{"compound": "Fe_Ga+H near the a-SiO2/a-InGaZnO4 interface (model 2)", "system": "4.1 Å from interface 1 on the amorphous InGaZnO4 side", "method": "HSE06", "remark": "one site in one model; not checked against measurements", "energy gain on capture of a free H atom (positive if bound) without change of the charge state +1 [eV]": 4.84, "hydrogen binding energy (positive when bound, relative to the free atom) for a midgap Fermi level in amorphous InGaZnO4 [eV]": 4.19, "binding energy of H relative to a free H atom (positive if bound), Fermi level at the CBM of amorphous InGaZnO4 [eV]": 2.88}